Calculated properties

PET-OMat-S+D3(BJ) (machine-learned potential) gives BaMg$_{2}$P$_{2}$ (space group No. 164) an energy of formation of -0.9 eV per atom.
r²SCAN predicts that LaTiO$_{2}$Te (space group No. 123) has an energy of formation of -2.1 eV per atom.
PBEsol predicts that NaSbSe$_{2}$ (space group No. 166) has an energy of formation of -0.6 eV per atom.
PBE+U gives LiVO$_{3}$ (space group No. 15) an energy of formation of -2.4 eV per atom.